Calculations on antipolar orthorhombic (Pbca) HfO₂ with Si on 3.12% of cation sites and uncompensated O vacancies on 3.12% of O sites (no applied stress, one SQS realization with cell contents Hf₃₁SiO₆₂) with r2SCAN+rVV10 yield an average Bader charge of Si of 0.84 e, an average Bader charge of Hf of 2.71 e and an average Bader charge of O of -1.37 e. With PW6B95-D3(BJ)//ωB97X-D3(BJ), we obtain for the gas-phase reaction SiCl(CH3)3 + Si(OH)3(Si(OH)3) → Si(CH3)3(Si(OH)3) + SiCl(OH)3 (second reactant: a molecular model of an oxygen vacancy, which is an Si-Si bond; surface modeled: silica) (remark: not checked against measurements; another of the model's groups binds in the highest saddle, which may lie too low) an enthalpy of activation at 298 K (singlet pathway, from separated reactants) of 187.5 kJ/mol. Calculations on an O atom (neighbours Ga at 1.83 Å (which has 4 O), Zn at 1.97 Å (6 O), In at 2.08 Å (4 O); 3.33 Å from the defect) at an O vacancy (charge +1; the missing O was bonded to 1 In, 1 Ga and 1 Zn; nearest metals In at 2.0 Å, Ga at 2.1 Å, Zn at 2.2 Å, Ga at 3.3 Å and Ga at 3.7 Å) in amorphous In-Ga-Zn oxide (In:Ga:Zn = 1:4:1) with r²SCAN (remark: a learned potential made the glass; this form is never the stable one in HSE06) yield a s-orbital spin population in the atom's PAW sphere of 0.005 electrons and a p-orbital spin population in the atom's PAW sphere of 0.045 electrons. With r²SCAN, we obtain for a free-standing (110) slab, 1.9 nm thick, of cubic ruthenium aluminide (Pm3̄m, #221) (9-atomic-layer slab, ordered H adsorption on the top side at a coverage of 7.9 × 10¹⁴ atoms/cm², conduction along [11̄0] at 300 K) (remark: not checked against measurements; a slightly lower magnetic state may exist) a width-normalised Sharvin conductance G_Sh/W of 21.3 G₀/nm, a ballistic Landauer conductance per cross-sectional area G/A of 0.869 ×10¹⁵ S/m², a ballistic conductance per unit area relative to bulk of 0.638 and a relative conductivity σ/σ_bulk (constant-τ approximation, same τ for both) of 0.528. With GGA-PBEsol, we obtain for Mg on Co's site next to a vacancy of Co in fluorite-type CoSi2 (Fm-3m) (in the lowest form on its migration path) (remark: not checked against measurements) a relaxation volume ΔV_rel of 9.0 Å3. Calculations on the dissociation of adsorbed cyclo[CH(SiI₂)CHCHCHCH] into adsorbed Cp and SiI₂ on the Si-terminated C49-TiSi₂(021) surface (lattice parameters a < c < b) with RPBE//rev-vdW-DF2 yield an E_a from the adsorbed reactant of 0.64 eV. Calculations on an ordered monolayer of the aminosilane C15H35NOSi (O-H* + R-SiMe2(NMe2) → O-SiMe2R* + HNMe2, R = 11-hydroxyundecyl) on silanol-terminated alpha-quartz SiO₂(0001) (9.7 OH nm⁻², all geminal) (coverage 1.95 molecules nm⁻², 2 per surface cell) with BEEF-vdW on rev-vdW-DF2 geometries (remark: this kind of calculation missed its lab check; such changes were mostly too negative) yield a coating-induced vacuum level shift without band bending of -0.68 eV. With ωB97X-D3(BJ), we obtain for the gas-phase oxidative addition CoCp(CO) + CH3CH2I → Co(C2H5)CpI(CO) a change in entropy from reactants to products at 298 K and 1 bar of -199.1 J/(mol K) and a ΔZPE_rxn of 9.5 kJ/mol. With PBE0-D3(BJ)//ωB97X-D3(BJ), we obtain for the gas-phase dissociative electron attachment e⁻ + C6H5Br → Ph + Br⁻ (parent molecule: bromobenzene) (remark: not checked against measurements) a minimum energy thermochemically required for the reaction at 0 K of 0.22 eV. With LAK + Boltzmann transport with a constant mean free path, we obtain for monoclinic IrBi₂ (P2₁/c, #14) (crystal structure from r2SCAN, cell edges b, a, c in order of increasing length) (remark: the same calculation in r2SCAN missed its lab check; without dispersion, so weakly bound layers or chains may lie too far apart; its Fermi surface is small, so slight doping could change this greatly; so anisotropic that a polycrystal's value can lie far from the mean) a directional mean of the ordinary Hall coefficient for ω_cτ ≪ 1 at 295 K (R_H < 0 for electrons) of 44.6 ×10⁻¹⁰ m³/C. Calculations on the bond scission of adsorbed CF₂C(O)CHC(CF₃)O that gives CF₃C(O)CHC(CF)O* and F* on ruthenium (0001) with harmonic transition-state theory on rev-vdW-DF2 (remark: this method missed its lab check on barriers) yield a 200 °C forward rate constant, log10(k/s⁻¹) of 8.6, a 300 °C forward rate constant, log10(k/s⁻¹) of 9.3, a 400 °C forward rate constant, log10(k/s⁻¹) of 9.8 and a log10 of the reverse rate coefficient in s⁻¹ per surface site at 300 °C, for unit coverages of the reacting species of 4.3. Calculations on interstitial molecular O₂ in low-density amorphous InGaZnO₄ (ρ = 5.24 g/cm³) (charge -1, as a superoxide ion, with O bonded to Ga at 2.06 Å, Zn at 2.22 Å, and O bonded to In at 2.36 Å) with r²SCAN (remark: a learned potential made the glass) yield a r(O–O) of 1.330 Å, a highest harmonic vibrational frequency of the defect atoms (host fixed) of 1132 cm^-1 and an average partial charge of that oxygen from Bader analysis of -0.39 e. With r2SCAN+rVV10, we obtain for O₂ adsorbate on a clean GaN(101̄0) substrate (undissociated, 1.01 molecules/nm²) an E_def(surface) of 0.63 eV, a distortion energy of the adsorbate, E_dist,ads of 1.64 eV, an interaction energy (E_int) of the distorted fragments, adsorbate and surface of -2.95 eV, a dispersion component of the adsorption energy from the nonlocal correlation functional of -0.14 eV, a change in vibrational zero-point energy (ZPE) due to adsorption of 0.07 eV and a highest harmonic vibrational frequency of the adsorbate of 888 cm^-1. Calculations on Th substituting for Ir at the Σ5 (210)[001] symmetric tilt grain boundary in fcc Ir (one Th atom per 0.17 nm² of boundary, pulled along its normal at 0 K with the lateral lattice held, 30-site bicrystal 3.9 Å across at its narrowest with boundaries 13 Å apart) with RPBE (remark: not checked against measurements; the clean boundary gave way in part first, so it may depend much on the loading steps) yield a relative change in theoretical tensile strength from the clean GB of -21.4 %. With r2SCAN on r2SCAN+rVV10 geometries, we obtain for Ca dopant on the Al sublattice at the (112̄0)-plane 180° domain wall in wurtzite AlN (armchair-type IDB, defect with net charge -1e, defect coverage of one per 107 Å², planar wall displacement) (remark: not checked against measurements) a clean-wall barrier for an equal wall area of 2.048 eV. Calculations on the breaking of the Ge-S bond in a cluster model of GeS₂, GeH₂(OH)-SGeH₃, on reaction with OH⁻ in the aqueous phase (3 additional explicit H₂O, etchant at 1 mol L⁻¹, associative reaction path) with LC-ωPBE-D3(BJ)/SMD//B3LYP-D4 (remark: this method missed its lab check) yield a Gibbs free energy of association of the separated reactants into the reactant complex at 25 °C of 8.0 kJ/mol, a ΔG_TS1 referenced to the separate reactants (Ge–O bond making and H transfer, T = 25 °C) of 46.9 kJ/mol, a free energy of the adduct intermediate relative to the isolated reactants at 25 °C of 19.9 kJ/mol and a ΔG(separated reactants → product complex) at 25 °C of -3.6 kJ/mol. With HSE, we obtain for substitutional carbon on the chlorine sublattice of an unsupported β-ZrNCl monolayer (remark: the carrier is lower when delocalised; a charge is only barely stable; such values missed their lab check) a (1-/2-) double acceptor level above the valence band of 3.74 eV, a (1-/2-) double acceptor level below the conduction band of -0.85 eV and a Fermi-level position of the -1/-2 charge-state transition, with the vacuum level as zero of -3.69 eV. With RPBE-D3//r2SCAN+rVV10, we obtain for SiI₄ adsorbed on H-terminated Si(100)-(2×1) with one H per dimer atom (undissociated, 0.85 molecules/nm²) (remark: not checked against measurements) an E_ad (negative values indicate attraction to the surface) of -0.50 eV. Calculations on a substitutional Tc impurity at the In site in bixbyite indium oxide (Ia3̄, #206) (ground-state structure at each charge state q) with DD-r2SCAN (remark: not checked against measurements) yield a (3+/2+) triple donor level above the valence band of 0.93 eV, a pressure derivative of the (+3/+2) level position above the valence-band maximum of -28 meV/GPa and a pressure coefficient of the energy separation from the (+3/+2) level up to the CBM of 64 meV/GPa. Calculations on a polar o-phase (Pca21) Hf₀.₅Zr₀.₅O₂ (011) film with 8 layers of metal ions and vacuum on both sides (polar axis c, Hf and Zr in alternate planes, with 1 × (O²⁻ added on the positive face and O²⁻ taken off on the negative face) per 37 Å² cell) with r2SCAN+rVV10 (remark: not checked against measurements; it may have no barrier to the lower form; only metastable) yield a (d_1,2 − d_bulk)/d_bulk for cation planes numbered from the +P face of 4.6 %, a (d_2,3 − d_bulk)/d_bulk for cation planes numbered from the +P face of -4.9 %, a (d_3,4 − d_bulk)/d_bulk for cation planes numbered from the +P face of -4.6 %, a (d_4,5 − d_bulk)/d_bulk for cation planes numbered from the +P face of -4.2 %, a (d_5,6 − d_bulk)/d_bulk for cation planes numbered from the +P face of 1.0 % and a (d_6,7 − d_bulk)/d_bulk for cation planes numbered from the +P face of 0.5 %. Calculations on the reaction TaCl* + H* → Ta* + HCl* on Si-terminated TaSi2(10-12) with r2SCAN+rVV10//rev-vdW-DF2 (remark: the same calculation in rev-vdW-DF2 missed its lab check) yield a ΔE‡ from the separately adsorbed reactants of 3.30 eV. Calculations on the band of the twist of SiH2 bonded to I and N (mixed with the bend of NH bonded to two Si; skeletal bend at SiH2 bonded to I and N; one mode per cell) at the reacting site after the step N-H* + SiH2I2 → N-SiH2I* + HI on β-Si3N4(0001) with 6.0 NH2 and 6.0 NH per nm² (1.5 nm² cell) with r2SCAN+rVV10 (remark: the product may have lower forms) yield a participation of the named motion in the band of 24 %. Calculations on an In atom (bonded to 5 O; to 6 O without the defect; 2.20 Å from the defect) at an O vacancy (charge 0; the missing O was bonded to 2 In, 1 Ga and 1 Zn; nearest metals Ga at 1.7 Å, In at 2.0 Å, In at 2.2 Å, Zn at 2.2 Å and Zn at 3.1 Å) in amorphous oxide with a metal composition of In:Ga:Zn = 2:1:1 with r²SCAN (remark: such values missed their lab check, which had only other elements; a learned potential made the glass; it may ionize in a larger cell) yield a ¹¹⁵In NQCC (C_Q) of -139 MHz and an electric field gradient asymmetry parameter of 0.62. Calculations on the half-monolayer (2×1)-O structure on Mo(110), with O in threefold-coordinated hollows, after adsorbing Cl at an areal density of 10.7 × 10¹⁴ cm⁻² (simulation cell with a 1.12 nm² cross-section parallel to the surface) with r2SCAN+rVV10 (remark: a rebuilt layer, which a real surface needn't reach; from a provisional projection) yield a mean ICOHP of the intact back bonds to Mo, O before the modification (lifted surface Mo bonded to 4 Cl of the added atoms) of -2.37 eV and a mean ICOHP of the intact back bonds to Mo, O after the modification (lifted surface Mo bonded to 4 Cl of the added atoms) of -1.97 eV. Calculations on an In atom (bonded to 6 O at 2.12 to 2.26 Å) in amorphous oxide with a metal composition of In:Ga:Zn = 10:1:1 (sample 4, generated by quenching, no defect introduced) with r2SCAN with semicore states (remark: such values missed their lab check, which had only other elements; a learned potential made the glass) yield a ¹¹⁵In NQCC (C_Q) of -123 MHz. With ωB97M-V//ωB97X-D3(BJ), we obtain for the unimolecular gas-phase decomposition of TiCl₃(NCO) to TiCl₃ + NCO (remark: not checked against measurements) a BDE at 0 K of 3.75 eV. With GGA-PBEsol, we obtain for orthorhombic copper disulfide (Pnnm, #58) (r2SCAN-relaxed structure, c < a < b) a ρ₀λ product along a (constant mean free path approximation) of 9.63 ×10⁻¹⁶ Ω m², a b-axis ρ₀λ figure of merit in the constant-mean-free-path approximation of 15.0 ×10⁻¹⁶ Ω m², a ρ₀λ product along c (constant mean free path approximation) of 13.2 ×10⁻¹⁶ Ω m² and a resistivity-mean free path product ρλ in the constant-λ approximation (from the orientationally averaged conductivity) of 12.2 ×10⁻¹⁶ Ω m². With HSE06 on r2SCAN+rVV10 geometries, we obtain for a polar o-phase (Pca21) ZrO₂ (101) film with 8 layers of metal ions and vacuum on both sides (unpassivated film, in-plane lattice biaxially strained by +3%, c is the polar axis) (remark: this method missed its lab check; it may have no barrier to the lower form; only metastable; the k-mesh can miss a band edge) an E_vac − E_VBM(bulk) at the positive polar surface of 6.49 eV and an ionisation potential from the bulk valence band maximum at the negatively polarised face of 7.46 eV. With ωB97M-V/SMD//B3LYP-D4, we obtain for the transition state in the aqueous cleavage of the Ge-S bond of GeH2(OH)-SGeH3 (a cluster model of GeS2) by HCl (3 further explicit waters, etchant at 1 mol/L, its parts already together, direct path with no adduct; at this point: Ge-Cl forms, Ge-S breaks and H transfer) a bond order (Wiberg) of the Ge–S linkage to the departing fragment of 0.16, a q_IAO(central Ge) of 0.97 e, an intrinsic atomic orbital (IAO) charge of the departing sulfur of -0.62 e and a Wiberg bond index of the forming Ge–Cl bond of 0.73. Calculations on the dissociative attachment process e + SbHF → H + SbF⁻ in the gas phase with B2GP-PLYP-D3(BJ)//ωB97X-D3(BJ) (remark: not checked against measurements) yield a minimum energy thermochemically required for the reaction at 0 K of 1.25 eV. With CCSD(T)//ωB97X-D3(BJ), we obtain for loss of neutral AlCl₂ on electron ionization of gaseous AlCl₂(NC₄H₈) to leave a rearranged NC₄H₈⁺ cation and 2 free electrons (ligand: pyrrolidino) (remark: not checked against measurements) a minimum energy thermochemically required for the reaction at 0 K of 9.27 eV. Calculations on gaseous Co(MeCp)2 (name: bis(methylcyclopentadienyl)cobalt) with binary-encounter-Bethe (BEB) theory on Hartree-Fock orbitals with an ωB97M-V threshold (remark: not checked against measurements; its ionization threshold is unsure; Hartree-Fock's electronic state may differ from DFT's) yield a total EI cross section (8 eV) of 0.427 Å², a total EI cross section (10 eV) of 1.36 Å², a total EI cross section (12 eV) of 2.74 Å², a total EI cross section (15 eV) of 4.96 Å², a total EI cross section (20 eV) of 10.3 Å² and a total EI cross section (30 eV) of 18.9 Å².